Simulation summary

A (100) slab of LaSnO in P4/nmm was studied in r2SCAN meta-GGA, where its surface formation energy equals 0.7 J/m2.
A (112) slab of Rb₃PtO₄ in I4/mmm was studied in r2SCAN meta-GGA, where its surface formation energy equals 0.3 J/m2.
Within r2SCAN meta-GGA, a (102) slab of TiTcSn₄ in I4/mcm is found to have a surface formation energy of 1.0 J/m2.
A (011) slab of Co₂GeAs in P2₁/c (without spin polarization) was studied in DFT (PBEsol), where its surface formation energy equals 1.8 J/m2.
Within r²SCAN+U, a (100) slab of ordered scheelite-type Bi₃FeMo₂O₁₂ is found to have a surface formation energy of 0.5 J/m2.
Within r2SCAN meta-GGA, the (001) surface of Hf2Au in I4/mmm is found to have a surface formation energy of 1.6 J/m2.
The (061) surface of ThAl4Si2 in Cmmm was studied in r2SCAN meta-GGA, where its surface formation energy equals 1.0 J/m2.
A (101̄2) slab of Ca₅CuSi₃ in P6₃/mcm was studied in r2SCAN meta-GGA (remark: perhaps lowered by a distortion), where its surface formation energy equals 0.4 J/m2.
Within r2SCAN meta-GGA, the (111) surface of LiCa4B3N6 in Im-3m (remark: perhaps lowered by a distortion) is found to have a surface formation energy of 1.4 J/m2.
The (111) surface of CaLaMgTaO6 in Pc was studied in r2SCAN meta-GGA, where its surface formation energy equals 1.4 J/m2.
Within r²SCAN+rVV10, a (101̄) slab of Ac₃SnSe₂ in C2/c is found to have a surface formation energy of 0.7 J/m2.
Within r²SCAN+rVV10, a (001) slab of Cu₃SiTe₄ in I4̄2m is found to have a surface formation energy of 0.5 J/m2.
Within r2SCAN meta-GGA, a (312̄) slab of W₃Al₈ in C2/m is found to have a surface formation energy of 1.9 J/m2.
A (114) slab of W₅Ge₃ in I4/mcm was studied in r2SCAN meta-GGA, where its surface formation energy equals 1.1 J/m2.
A (001) slab of MgCd₃Se₄ in I4̄2m was studied in r²SCAN+rVV10, where its surface formation energy equals 0.6 J/m2.
Within r²SCAN+rVV10, a (170) slab of Zr₂CuGe₄ in Cmcm is found to have a surface formation energy of 1.7 J/m2.